Calculated properties

Formula	System	Theory	Remark	Result
Al(C2H5)Cl2(a) → AlCl2(a) + C2H5(a) at the Al-terminated NiAl(100) surface	-	r2SCAN+rVV10//rev-vdW-DF2	the same calculation in rev-vdW-DF2 missed its lab check	forward activation barrier from the adsorbed reactant 0.59 eV; TS energy vs. gas-phase reactant -2.20 eV
the reaction Cu(dmap)2* → Cu(dmap)* + dmap* on Al-terminated θ-CuAl2(001) precovered with 5.5 C2H5 per nm²	1.83 nm² cell, dmap: 1-dimethylamino-2-propoxide	RPBE//rev-vdW-DF2	the surface itself rearranges; the layer rearranges into a higher form than its reference, and a lower one may exist; an adsorbed state may be short-lived; it may split as it lands; the reactant is unbound in this method, so this means little	forward activation barrier from the adsorbed reactant 0.53 eV
decomposition of adsorbed CCCHO to adsorbed HCO and adsorbed C2 on the Ir(100) surface	-	r2SCAN+rVV10//rev-vdW-DF2	the same calculation in rev-vdW-DF2 missed its lab check	forward activation barrier from the adsorbed reactant 0.95 eV
the reaction CH3CH2I* → CH3CHI* + H* on Ru(0001) precovered with 2.0 CH2CHCHCH2 per nm²	1.02 nm² cell	optB88-vdW//rev-vdW-DF2	the same calculation in rev-vdW-DF2 missed its lab check on clean surfaces' barriers; only an estimate, as no saddle converged; further bonds break past the saddle; the top lies below the separated reactants or products	forward activation barrier from the adsorbed reactant 0.68 eV
dissociation of adsorbed MoF5 into adsorbed MoF4 and F on Zn-precovered Mo(110) (14.3 Zn atoms per nm²)	slab cell with a surface area of 1.12 nm²	rev-vdW-DF2	this method missed its lab check on clean surfaces' barriers; the barrier may be too high, as the path starts above the reactants' lowest state	forward activation barrier from the adsorbed reactant 0.29 eV; TS energy vs. gas-phase reactant -0.93 eV; ΔE_TS relative to the clean surface (gas-phase reference for both) 2.98 eV
the reaction BH3* → BH2* + H* on Rh(211) precovered with 10.3 B per nm²	1.07 nm² cell	r2SCAN+rVV10//rev-vdW-DF2	the same calculation in rev-vdW-DF2 missed its lab check on clean surfaces' barriers; the slab's lower magnetic state isn't used	forward activation barrier from the adsorbed reactant 0.32 eV; E_a of the reverse step, with the products adsorbed apart as the reference 0.72 eV; TS energy vs. gas-phase reactant -2.62 eV; ΔE_TS relative to the clean surface (gas-phase reference for both) 0.21 eV
the reaction CH3C* → CH2C* + H* on Al/Ru-terminated RuAl(110)	-	rev-vdW-DF2	this method missed its lab check	forward activation barrier from the adsorbed reactant 0.63 eV
SiF3N(CH3)2* → SiF2N(CH3)2* + F* on the Si/Ti-terminated C54-TiSi2(131) surface (lattice parameters a < b < c)	-	RPBE//rev-vdW-DF2	DFT didn't follow the whole path	forward activation barrier from the adsorbed reactant 0.40 eV; TS energy vs. gas-phase reactant 0.35 eV